Calculated properties

When a single Co atom adsorbed on Ta(110) at a biaxial strain of −1.5% is calculated with transition-state theory on r2SCAN+rVV10 (remark: not checked against measurements; functionals disagree on its spin), the Γ_hop per path in the easiest direction at 25 °C is 56000 s⁻¹, the Γ_hop per path in the easiest direction at 100 °C is 1.9e+06 s⁻¹, the Γ_hop per path in the easiest direction at 250 °C is 1.1e+08 s⁻¹ and the Γ_hop per path in the easiest direction at 400 °C is 1e+09 s⁻¹.

We ran PBEsol on Ce-doped m-ZrO2 (P21/c), 6.25 cat% Ce (polar-phase (001) in-plane lattice, ε∥ = -2%, this phase in its lowest-energy epitaxial orientation, single quasirandom Zr30Ce2O64 supercell) (remark: not checked against measurements) and found that its energy relative to the polar o-phase (Pca2_1) film is -27.0 meV per formula unit.

When the transition state for WCl5 + Si(OH)(NH2)3 → W(OSi(NH2)3)Cl4 + HCl in the gas phase (doublet path; second reactant: a molecular model of a silanol on nitride; surface modeled: silicon nitride) is calculated with ωB97X-D3(BJ), the length of the breaking W–Cl bond is 2.62 angstrom, the bond order (Mayer) of the W–Cl bond undergoing cleavage is 0.49, the length of the breaking H–O bond is 1.29 angstrom, the bond order (Mayer) of the H–O bond undergoing cleavage is 0.30, the r(W–O) for the bond being formed is 1.93 angstrom and the Mayer's bond order for the nascent tungsten-oxygen bond is 0.87.

We ran HISS on N_O in amorphous In-Zn oxide (In:Zn = 1:1) (O site, original bond lengths Zn–O 1.96 Å, In–O 2.09 Å, In–O 2.14 Å, Zn–O 2.22 Å) (remark: a learned potential made the glass; not checked against measurements, and a related check on crystals missed; one site in one model) and found that its reaction energy ΔE for V_O (charge 0) + ½N2 → filled site (charge -1) with EF at the conduction band minimum (negative if favourable) is 0.40 eV and its reaction energy ΔE for V_O (charge +2) + ½N2 → filled site (charge -1) with EF at the conduction band minimum (negative if favourable) is 0.47 eV.